Calculated properties

Calculations on a Ga dopant on a Hf site adjacent to a H interstitial defect ($\mathrm{Ga_{Hf}}$–$\mathrm{H_{i}}$) in HfO$_{4}$Zr (Pc) (polar orthorhombic phase, Hf and Zr in alternate (001) planes, charge -2, C1 symmetry, local vibrational mode: the highest of 3) with DFT (r2SCAN) (remark: the structure may be metastable in r2SCAN) yield a harmonic frequency shift on replacing the defect's hydrogen with deuterium of -437.3 cm⁻¹ and a harmonic isotopic frequency ratio ω_H/ω$_{D}$ (D substituted for the H atom of the defect) of 1.399.